r²SCAN gives a monoclinic Co1 Fe1 Ge2(110) slab [P21] a γ_surf of 1.2 J m⁻².
r2SCAN+rVV10 predicts that an orthorhombic Cd2 Mg1 Se3(100) slab [Imm2] has a γ_surf of 0.5 J m⁻².
r²SCAN predicts that a L12 NbRh3(221) slab has a γ_surf of 2.7 J m⁻².
r²SCAN predicts that the (010) surface of Pd11Au2Hg2InSb2 [Cmmm] has a γ_surf of 0.6 J m⁻².